DFT results

| Crystal | System | Functional | Remark | Impurity segregation energy with respect to a substitutional lattice site in bulk CoSi2 (negative if bound) [eV] |
|---|---|---|---|---|
| Cl-on-Co substitutional defect at the Σ9 (221)/[1-10] symmetric tilt GB in CoSi2 (fluorite structure) | solute at the Co site with the most free volume, 1 atom per 1.27 nm² | r²SCAN | not checked against measurements | 0.18 |